{"formula": "GaTi₄C₃", "sg": "P6₃/mmc, No. 194", "xc": "DFT (r2SCAN)", "charge-current spin polarization Pj (majority spin positive) [%]": 0.00, "smallest unscreened plasma frequency for any polarisation direction [eV]": 1.64, "max. eigenvalue of the ωp tensor [eV]": 3.66, "resistivity–mean free path product [10⁻¹⁶ Ω m²]": 23.3, "ρ0λ along the optimal transport axis [10⁻¹⁶ Ω m²]": 17.2, "ρλ figure of merit along the least favorable axis [10⁻¹⁶ Ω m²]": 76.9}
{"formula": "InYSe₂", "sg": "R3̄m, No. 166", "case": "temperature: 600, bands: hse06, carriers: holes, doping: 19", "xc": "perturbation theory (r²SCAN)", "ε∞ used in AMSET": 8.5}
{"formula": "chalcopyrite In₀.₅Ga₀.₅P", "sg": "I4̄2d, No. 122", "xc": "DFT (r2SCAN)", "shear modulus [GPa]": 44, "Young's modulus of elasticity [GPa]": 112}
{"formula": "NiCr2O7", "sg": "P21", "xc": "r²SCAN+U", "compression modulus [GPa]": 33}